DFT results

1. MoCo3 intermetallic (#194), constrained to the MoRh3 lattice: OFR2 density of states within about 0.2 eV of the Fermi level 0.970 states/eV per atom, spin polarisation near the Fermi level 12.34 %, largest spin moment on one atom 0.902 μB
2. NaSbTe2 (#160): PBEsol bulk modulus 31 GPa
3. lanthanum lutetium aluminum oxide (La2LuAlO6) (#148): r2SCAN highest zone-centre vibration of the computed cell 710.2 cm⁻¹
4. GeTe (#194): r2SCAN density of states within about 0.2 eV of the Fermi level 0.178 states/eV per atom, mean Fermi velocity 5.898 10⁵ m/s